According to r²SCAN, Na2AgSiO4 (C2/c, no. 15) has a density ρ of 3.81 g cm⁻³, a formation energy with respect to competing phases of 74 meV/atom and a cohesive energy per atom of 4.51 eV atom⁻¹.
At the r²SCAN level, Ta2MnCo5B2 (P4/mbm) shows a net magnetization of 0.80 μ_B/atom.
At the r2SCAN+U level, Mg3MnFe4Mo4O16 (P2, no. 3) (remark: the magnetic order is undecided) shows a net magnetization of 0.00 μ_B/atom.
According to r2SCAN+U+rVV10, the manganese iron indium oxide MnFe3In4O12 (C2/c, no. 15) has an atomic volume of 11.7 Å³/atom.
According to r²SCAN, Cu4O3 (I41/amd) has a net magnetization of 0.00 μ_B/atom.
According to r2SCAN+rVV10, the yttrium ruthenium oxide Y2RuO7 (P-1, no. 2) has a formation energy per atom of -2.23 eV atom⁻¹.
At the r2SCAN+DMFT on the frontier bands at 600 K, paramagnetic level, the yttrium vanadium oxide Y2V2O7 (Fd-3m, no. 227) (bands: r2scan, kelvin: 600) shows an E_g (paramagnetic, frontier-band DMFT) of 2 eV and a persistent local magnetic moment (frontier-band DMFT) of 1 μ_B.
At the r2SCAN+rVV10 level, the cobalt silver arsenide CoAgAs (P4/nmm, no. 129) shows a density ρ of 8.86 g cm⁻³, a formation energy with respect to competing phases of 180 meV/atom, a cohesive energy per atom of 3.71 eV atom⁻¹ and a Fermi-level density of states of 0.53 per eV per atom.